Computed values

## bare Ru(0001) versus methylated amorphous SiO2 (a model of SiOCH), with 2.8 Si-CH3 and 1.4 OH per nm², initial uptake of bis(ethylcyclopentadienyl)ruthenium after the inhibitor C6H6 (100 Pa; a layer with a one-molecule gap in each cell wherever it stays), at 10 Pa precursor
transition-state theory on r2SCAN+rVV10 (no better than guessing on published processes) results
remark: this method missed its lab check on sticking probabilities; first steps on ideal surfaces, not a film's selectivity; one patch of a glass that a learned potential made; the limits are for a further step that takes 1 s or no time; the slab may have a lower form; this approach missed its lab check on selectivity; uptake on Ru(0001) is rough; uptake on SiOCH may be too high
minimum log10 ratio of the uptake rate on Ru(0001) to that on SiOCH at 150 °C: 15.0
orders of magnitude by which uptake on Ru(0001) is faster than on SiOCH at 150 °C, upper limit: 19.0